When trigonal Pd2Pt3Zn4 (space group #164) is calculated with r2SCAN meta-GGA, the CIELAB lightness is 82, the a* value is 0.00, the b* is 9 and the chroma C* is 9.
When Ba3Zn8Al3 (space group Immm) is calculated with r2SCAN meta-GGA, the reflectivity (450 nm) is 61 %, the reflectivity (550 nm) is 64 %, the reflectivity (633 nm) is 61 % and the reflectivity (650 nm) is 61 %.
When cubic AlCoPtSc (space group #216) is calculated with r2SCAN meta-GGA, the atomic volume is 14.9 Å³/atom.
When triclinic AsBiMgO5 (space group #2) is calculated with r²SCAN shifted to the HSE06 gap + SOC, the photon energy at which the direct absorption coefficient reaches 1 μm⁻¹ is 4.71 eV, the theoretical absorption onset energy minus bandgap is 0.14 eV, the photon energy at which the direct absorption coefficient reaches 10 μm⁻¹ is 5.03 eV, the α_dir(589 nm) is 0.00 per μm and the ideal solar conversion efficiency of a 0.5 micron thick PV cell without phonon-assisted absorption is 0.0 %.